Calculated properties

## amorphous SiO2 with 4.1 OH per nm², band of the rock of CH3 bonded to Si (mixed with the antisymmetric Si-C stretch of CH3 bonded to Si; the 2nd highest in wavenumber of 3 such; 2 modes per cell) at the reacting site after the step O-H* + SiMe3(OEt) → O-SiMe3* + EtOH, 1.5 nm² cell
PBEsol results
remark: such values missed their lab check in r2SCAN+rVV10; one small patch, and a learned potential made the glass; the product may have lower forms
intensity-weighted centroid of the harmonic frequencies: 745 cm-1

## InGaZnO4 (P2/m), Si on Ga's site next to Si on Ga's site, Ga and Zn ordered in rows, charge +2, Ci but nearly C2h symmetry, local vibrational mode: the 8th highest of 8
r2SCAN results
remark: its lab check passed, but had no case like this
harmonic vibrational wavenumber: 804 cm-1
ω$_{harm}$ (both defect Si atoms as ³⁰Si instead of ²⁸Si): 800 cm-1

## OH/H-terminated Ge(100)-(2×1) (one of each per dimer, all OH on the same side of the dimer row), band of the antisymmetric C-H stretch of CH3 bonded to N (the highest in wavenumber of 3 such; one mode per cell) at the reacting site after the step O-H* + Hf(NEtMe)4 → O-Hf(NEtMe)3* + HNEtMe, 1.3 nm² cell
rev-vdW-DF2 results
remark: the product may have lower forms
ω$_{harm}$: 3016 cm-1

## gaseous Ag(CO)⁺, singlet, cation of: carbonylsilver
ωB97X-D3(BJ) results
harmonic vibrational frequency of mode 1 of 4 (ascending order): 228 cm-1
harmonic vibrational frequency of mode 2 of 4 (ascending order): 231 cm-1
harmonic vibrational frequency of mode 3 of 4 (ascending order): 247 cm-1
harmonic vibrational frequency of mode 4 of 4 (ascending order): 2350 cm-1

## otherwise H-covered Si(110), loss peak (mostly the Si-H stretch of SiH bonded to three Si) in the infrared difference spectrum (after less before, reacting groups only, field normal to the surface, 20 cm-1 line width) of the step Cl* + H* → HCl(g) (at two bonded surface atoms (Si-Cl and Ge-H)), 1.3 nm² cell
r2SCAN+rVV10 results
remark: the product may have lower forms
ω$_{harm}$: 2177 cm-1

## bixbyite In2O3 (Ia-3), Al on In's site next to interstitial H, charge +1, C1 symmetry, local vibrational mode: the 2nd highest of 4, a bend or wag of H across its bond to O
HSE06 at r2SCAN's lattice results
harmonic vibrational wavenumber: 985 cm-1

## rutile SnO2 (P42/mnm), interstitial O, charge +1, C1 but nearly C2 symmetry, local vibrational mode: the highest of 2, mainly a stretch of O-O
PBEsol at r2SCAN's lattice results
remark: its lab check passed, but had no case like this
harmonic vibrational wavenumber: 1073 cm-1

## β-Si3N4(0001) with 6.0 NH2 and 6.0 NH per nm², band of the wag of NH2 bonded to two Si (one mode per cell) at the reacting site after the step N-MoF5* + NH3 → N-MoF4(NH2)* + HF (earlier: MoF6 binds at N-H and loses F as HF; one surface proton had also moved), 1.5 nm² cell
r2SCAN+rVV10 results
remark: such values missed their lab check in r2SCAN+rVV10; the product may have lower forms
ω$_{harm}$: 1218 cm-1
vibrational wavenumber in the harmonic approximation with hydrogen exchanged for deuterium: 950 cm-1

## m-hafnium oxide, V$_\text{Hf}$-H$_\text{i}$ pair, charge -3, C1 symmetry, local vibrational mode: the highest of 2, mainly a stretch of O-H
PBEsol at r2SCAN's lattice results
remark: rough, as the stretch pulls hard on its neighbours
harmonic vibrational wavenumber: 2939 cm-1

## 4H-silicon carbide, B$_\text{Si}$-F$_\text{C}$ pair, 4H polytype, charge +2, Cs symmetry, local vibrational mode: the 2nd highest of 2, mostly of atoms other than the defect's B and F, in a phonon gap
HSE06 at r2SCAN's lattice results
remark: its lab check passed, but had no case like this
harmonic vibrational wavenumber: 689 cm-1

## wurtzite gallium nitride, Al$_\text{Ga}$-H$_\text{i}$ pair, charge +1, Cs symmetry, local vibrational mode: the highest of 6, mainly a stretch of N-H
r2SCAN results
harmonic vibrational wavenumber: 3549 cm-1
harmonic frequency with the defect's H replaced by D: 2582 cm-1
harmonic frequency ω with nitrogen-15 substituted for one nitrogen-14 atom at a distance of 1.01 Å from the defect's hydrogen: 3542 cm-1

## AlN(10$\bar{1}$0) with NH$_2$ and H coadsorbed one per site on all first-layer Al and N atoms respectively, band of the antisymmetric Mo-O stretch of O bonded to Mo (mixed with the twist of NH2 bonded to Al and Mo; one mode per cell) at the reacting site after the step N-H* + MoO2Cl2 → N-MoO2Cl* + HCl, 0.9 nm² cell
PBEsol results
remark: the product may have lower forms
ω$_{harm}$: 860 cm-1

## corundum (alumina), H$_\text{i}$-O$_\text{i}$ pair, charge +1, C1 symmetry, local vibrational mode: the 3rd highest of 4, a bend or wag of H across its bond to O
PBEsol at r2SCAN's lattice results
ω$_{harm}$ (80-site cell, 1 k-point): 1196 cm-1

## anatase titanium dioxide (I4$_1$/amd), V$_\text{Ti}$-H$_\text{i}$ pair, charge -3, C1 symmetry, local vibrational mode: the highest of 2, mainly a stretch of O-H
PBEsol at r2SCAN's lattice results
remark: rough, as the stretch pulls hard on its neighbours
harmonic vibrational wavenumber: 2835 cm-1

## 2H-tungsten diselenide, O$_\text{Se}$ defect, 2H polytype, at the measured lattice, charge 0, C3v symmetry, local vibrational mode: the 3rd highest of 3, mostly of atoms other than the defect's O, in a phonon gap
HSE06 results
remark: its lab check passed, but had no case like this
harmonic vibrational wavenumber: 161 cm-1

## gaseous SbHF⁺, singlet, cation of: fluorohydridoantimony
ωB97X-D3(BJ) results
harmonic vibrational frequency of mode 1 of 3 (ascending order): 710 cm-1
harmonic vibrational frequency of mode 2 of 3 (ascending order): 734 cm-1
harmonic vibrational frequency of mode 3 of 3 (ascending order): 2043 cm-1